hybrid DFT (HSE06) predicts that Ta at the Zr position in monoclinic ZrO$_{2}$ (charge 0, spin 1/2, about C1 symmetry, nucleus: Ta with 7 O at 2.01 to 2.23 Å, part of the defect and with the most spin) (remark: transition-metal guests' couplings missed their lab check; the orbital term is left out, and may be large; the isotropic part lacks core polarization; in a test radical the isotropic part was over 25% off the all-electron value) has an A$_{dip}$(¹⁸¹Ta) (A∥ = A$_{iso}$ + 2A_dip) of 78.7 MHz.
PBEsol on HSE06 geometries gives the complex formed by Ta at the Hf position and N at the O position in monoclinic HfO$_{2}$ (No. 14) (charge +1, spin 1/2, on the O site with 3 Hf at a mean 2.08 Å, about C1 symmetry, nucleus: Ta with 6 O at 1.94 to 2.17 Å and 1 N at 2.02 Å, part of the defect, 2.02 Å from the atom with the most spin) (remark: transition-metal guests' couplings missed their lab check; this charge is never the stable one; the isotropic part lacks core polarization) an A$_{dip}$(¹⁸¹Ta) (A∥ = A$_{iso}$ + 2A_dip) of -2.48 MHz.